Calculated properties

With PET-MAD-S 1.6 (machine-learned potential), we obtain for tetragonal ordered Zn₀.₂Cd₀.₈S (I4̄, #82) a C44 of 27.88 GPa, a max. Γ phonon freq. (computed cell) of 305.7 cm⁻¹, a VRH Poisson's ratio of 0.367, an aggregate compressional wave velocity VP of 4.346 km/s, a transverse elastic wave velocity in the polycrystal of 1.990 km/s and a Debye temperature from elastic constants of 231.2 K.
Calculations on Sn substituting for P (site 1 of 2) in Cu3P2O8 (R3) (1 in 4) with r2SCAN (remark: not the ground state) yield a max. atomic spin moment ms of 0.664 μB.
With HSE06, we obtain for the (10-10) surface of Hf6AlAs2 (P-62m) (12.5 Å film) a WF of 3.56 eV.
Calculations on CaIn2TeS3 (C2) with PET-MAD-S 1.6+D3(BJ) (machine-learned potential) yield an atomic volume of 26.9 Å^3/atom.
With r²SCAN+SOC, we obtain for the (101) surface of Ta4W5 (I4/mmm) (6.1 Å film) a DOS within ~0.2 eV of EF of 0.843 states/eV per atom.
With TM, we obtain for an Au dopant on a Ni site in monoclinic Ni₂Zr₂Ge₃ (P2₁/m, #11) (site fraction 1/8) (remark: doubtful: it includes the strain energy of another functional's geometry) a substitutional energy of 1.25 eV.
With HSE12, we obtain for the (11-20) surface of CdZn2STe2 (P3m1) (4.2 Å film) an EA of 2.87 eV.
With r2SCAN, we obtain for tetragonal Sr₃Nb₂O₇ (I4/mmm, #139) a lattice constant a of 4.022 Å and a c of 20.74 Å.
Calculations on an Ag dopant on a Cu site (next to 8 Cu) in rhombohedral Pd₃Cu₄ (R3̄, #148) (site fraction 1/16) with PBEsol yield a substitutional energy of 0.08 eV.
Calculations on a neutral vacancy on the Ag sublattice (site 1 of 2) in tetragonal PdAu₁₂Ag₃ (P4/mmm, #123) (simulation box of 32 atoms) with TM yield a DOS within ~0.4 eV of EF of 0.323 states/eV per atom.
Calculations on a Cd dopant on an In site in trigonal AgZnIn (P3m1, #156) (site fraction 1/9) with PBEsol (remark: doubtful) yield a DOS within ~0.4 eV of EF of 0.302 states/eV per atom.
Calculations on the (11-20) surface of HfNb2WN4 (P-6m2) (4.5 Å film) with r2SCAN yield a surface energy σ of 2.24 J/m^2.